First-principles data

Calculations on the neutral Ga vacancy ($\mathrm{V_{Ga}}$) (6-fold site) in monoclinic Y$_{2}$Pd$_{2}$Ga$_{3}$ (space group C2/m) (supercell of 28 atoms) with DFT (PBEsol) yield a D(E) averaged from about 0.4 eV below to about 0.4 eV above E$_{F}$ of 0.600 states/eV per atom.
With DFT (r2SCAN), we obtain for neutral H in an interstitial position ($\mathrm{H_{i}}$) in orthorhombic La$_{2}$Ru$_{5}$Si$_{4}$ (space group Fmmm) (supercell of 33 atoms) a largest displacement magnitude among host-lattice atoms of 0.091 angstrom.
Calculations on orthorhombic ZrNiSi$_{2}$ (space group Cmcm) with DFT (PBEsol) yield an atomic volume of 14 Å³/atom.
Calculations on the neutral Sn vacancy ($\mathrm{V_{Sn}}$) (site 2 of 3) in tetragonal Ba$_{2}$Pd$_{3}$AuSn$_{4}$ (space group P$\bar{4}$m2) (30-atom simulation cell, with respect to the elemental phases) with DFT (r2SCAN) yield an energy of formation of 1.7 eV.